DFT results

With r²SCAN ΔSCF on r²SCAN+rVV10 geometries, we obtain for an O atom (bonded to Mo, and to Hf of the surface) of intact adsorbed MoO2Cl2 on hydroxylated monoclinic HfO2(001) surface (7.6 bridging OH/nm²) (coverage 0.95 per nm²) (remark: its lab check passed, but had no case like this) an O 1s core-level binding energy (CLBE, from the surface's pre-adsorption vacuum level, aligned to one measured peak) of 536.12 eV, an E_B(O 1s) − E_B(substrate O 1s) of 0.82 eV, an O 1s initial-state shift vs. the substrate line of 1.15 eV and a screening component of the substrate-referenced oxygen 1s binding-energy shift of -0.33 eV.
Calculations on an O atom (bonded to H and C, and to Al of the surface; donating an H bond to O) of intact adsorbed acetic acid on hydroxylated α-Al2O3(1-102) substrate with 4.1 × 10¹⁴ terminal and 4.1 × 10¹⁴ bridging OH groups per cm² (coverage 0.82 per nm²) with PBEsol ΔSCF on r²SCAN+rVV10 geometries (remark: a bond of the surface opens) yield an O 1s core-level binding energy (CLBE, from the surface's pre-adsorption vacuum level, aligned to one measured peak) of 537.67 eV and an E_B(O 1s) − E_B(substrate O 1s) of 1.80 eV.
Calculations on an O atom (in C3H8O2V; bonded to V) of the adsorbed product of the step O-VO(OiPr)2* → O-VHO(OiPr)* + Me2C=O (earlier: VO(OiPr)3 binds at O-H and loses OiPr as iPrOH) on (101) surface of α-cristobalite SiO2 with a single-silanol density of 4.9 nm⁻² (coverage 0.61 per nm²) with HSE06 ΔSCF on r²SCAN+rVV10 geometries (remark: its lab check passed, but had no case like this; the product may have lower forms) yield an O 1s core-level binding energy (CLBE, from the surface's pre-adsorption vacuum level, aligned to one measured peak) of 537.00 eV and an E_B(O 1s) − E_B(substrate O 1s) of -0.95 eV.
With PBEsol ΔSCF on r²SCAN+rVV10 geometries, we obtain for a surface O atom (bonded to Zn, and to Ta of the adsorbate; accepting an H bond from O; level with the adsorbate-free surface's top heavy atom) beside the adsorbed product of the step O-H* + Ta(NMe2)5 → O-Ta(NMe2)4* + HNMe2 on hydroxylated wurtzite-phase ZnO(10-10) carrying 3.0 terminal and 3.0 bridging OH with 3.0 co-adsorbed H2O per nm² (coverage 0.75 per nm²) (remark: its lab check passed, but had no case like this; the product may have lower forms) an O 1s core-level binding energy (CLBE, from the surface's pre-adsorption vacuum level, aligned to one measured peak) of 534.88 eV and an E_B(O 1s) − E_B(substrate O 1s) of -0.16 eV.
With r²SCAN ΔSCF on r²SCAN+rVV10 geometries, we obtain for an O atom (bonded to 2 H, and to Zr of the surface; donating an H bond to O) of intact adsorbed H2O on bare monoclinic ZrO2(-111) (coverage 0.75 per nm²) (remark: its lab check passed, but had no case like this; at best metastable, as a reacted form is lower) an O 1s core-level binding energy (CLBE, from the surface's pre-adsorption vacuum level, aligned to one measured peak) of 538.20 eV, an E_B(O 1s) − E_B(substrate O 1s) of 3.05 eV, an O 1s initial-state shift vs. the substrate line of 1.21 eV and a screening component of the substrate-referenced oxygen 1s binding-energy shift of 1.84 eV.
With RPBE ΔSCF on r²SCAN+rVV10 geometries, we obtain for a surface O atom (bonded to 2 Ru, and to Mo of the adsorbate; 0.5 Å above the adsorbate-free surface's top heavy atom) beside intact adsorbed Mo(C6H6)2 on Ru(0001), with a quarter layer of O in hcp hollows (2×2) (coverage 0.99 per nm²) (remark: its lab check passed, but had no case like this; partly dissociated, with a bond stretched by over 18%; at best metastable, as a reacted form is lower; a bond of the surface opens) an E_B(O 1s) (E_F = 0, calibrated to one experimental line) of 530.27 eV.
Calculations on a surface O atom (bonded to H and Ti, and to In of the adsorbate; donating an H bond to O; 0.1 Å below the adsorbate-free surface's top heavy atom) beside intact adsorbed InMe3 on hydroxyl-covered anatase TiO2(001) with a terminal OH density of 4.7 × 10¹⁴ cm⁻² (coverage 0.78 per nm²) with r²SCAN ΔSCF on r²SCAN+rVV10 geometries (remark: its lab check passed, but had no case like this; the real surface's full reconstruction is left out) yield an O 1s core-level binding energy (CLBE, from the surface's pre-adsorption vacuum level, aligned to one measured peak) of 536.44 eV, an E_B(O 1s) − E_B(substrate O 1s) of 0.79 eV, an O 1s initial-state shift vs. the substrate line of -0.06 eV and a screening component of the substrate-referenced oxygen 1s binding-energy shift of 0.85 eV.